{"formula": "AgAuPd2Sc4", "sg": "#166", "xc": "r2SCAN meta-GGA", "enthalpy of formation [eV per atom]": -0.73}